Computed values

DD-RSH-CAM predicts that Pd incorporated on the Zn sublattice in tetragonal MgSe2Zn (No. 115) (an ordered alloy) has a photoluminescence linewidth at 300 K for recombination of a valence-band hole with the defect in charge state -1 of 0.34 eV.
DD-RSH-CAM gives Ti incorporated on the Cd sublattice in cubic CdMg3Te4 (No. 215) (an ordered alloy) (remark: this method missed its lab check on levels) a photoluminescence linewidth at 300 K for recombination of a conduction-band electron with the defect in charge state +1 of 0.32 eV.
DD-RSH-CAM gives Ni incorporated on the Y sublattice in yttrium aluminum garnet (Al5O12Y3) (remark: this method missed its lab check on levels) a photoluminescence linewidth at 300 K for recombination of a conduction-band electron with the defect in charge state 0 of 0.83 eV.